Calculated properties

Within optB88-vdW, Fe on the Si site in orthorhombic ZnSiN2 (No. 33) (1 in 8) is found to have a total spin moment ms of the cell of 4 μ_B and a maximum site-projected spin moment of 3.034 μ_B.

Within DFT-r2SCAN, the (10-10) surface of YNiIn (P-62m) (6.4 Å film) (remark: doubtful) is found to have a density of states within about 0.2 eV of the Fermi energy of 0.987 states/eV per atom.

Within HISS, the (010) surface of Mg4La2PtPd (Amm2) (6.4 Å film) is found to have a density of states within about 0.2 eV of the Fermi energy of 0.548 states/eV per atom.

Neutral antisite P on the Sb sublattice in Al6P2As3Sb (No. 156) (48-atom cell, from the pure elements) was studied in AM05 (remark: doubtful: it includes the strain energy of another functional's geometry), where its formation enthalpy equals -1.21 eV.

Within DFT-HSE06, the (101) surface of RhNi4 (I4/m) (9.0 Å film) (remark: doubtful: the cells may be in different spin or electronic states, so their differences needn't come from the stated change) is found to have a net magnetization of 0.94 μ_B/atom.

Lu on the Y site in YPt2Cu (No. 139) (1 in 8) was studied in DFT-PBEsol, where its density of states within about 0.4 eV of the Fermi energy equals 0.347 states/eV per atom.

A (110) slab of V2Sn (No. 139) (9.1 Å film) was studied in DFT-HSE06 (remark: doubtful: it includes the strain energy of another functional's geometry), where its surface formation energy equals 1.59 J m⁻².

Within r²SCAN+rVV10, a neutral O-site vacancy in K2CrOF5 (No. 15) (36-atom cell, from the pure elements) (remark: doubtful: it includes the strain energy of another functional's geometry) is found to have a formation enthalpy of 1.21 eV.

Within mBEEF, Sc2Se3 (No. 11) (remark: doubtful: it includes the strain energy of another functional's geometry) is found to have a ΔEf of -1.83 eV atom⁻¹.

Within r²SCAN-L, I on the Cl site (site 2 of 3) in TlZnCl3 (No. 9) (1 in 18) is found to have a calculated largest spacing between adjacent energy levels near the Fermi level of 4.045 eV and a calculated ε(lowest unoccupied) − ε(highest occupied) of 4.045 eV.

Hf2ZrSnSe8 (No. 12) was studied in r²SCAN+rVV10, where its ΔEf equals -1.23 eV atom⁻¹.

Nb3VIr4 (No. 139) was studied in DFT-r2SCAN, where its volume equals 15.4 Å³ per atom.

Rb on the Cs site in CsCaInBr6 (No. 149) (1 in 6) was studied in DFT-PBEsol, where its substitution energy E_sub equals 0.19 eV.

LaAgS2O8 (P-3m1) was studied in ωB97X (remark: doubtful: the result may have an error that comes from the set-up or the analysis), where its absorption edge at α = 10 μm⁻¹ equals 12.96 eV, its R(589 nm) equals 3.551 %, its index of refraction n for 589 nm light equals 1.464 and its index of refraction n for 193 nm light equals 1.506.

Within DFT-r2SCAN, a neutral Ni-site vacancy (next to 4 Se and 2 Te) in a sheet of Ni2TeSe3 (36-atom cell, from the pure elements) is found to have a formation enthalpy of 1.56 eV.

A (10-11) slab of Pd2Te3 (No. 166) (14.3 Å film) was studied in BEEF-vdW (remark: doubtful: it includes the strain energy of another functional's geometry), where its surface formation energy equals 0.53 J m⁻².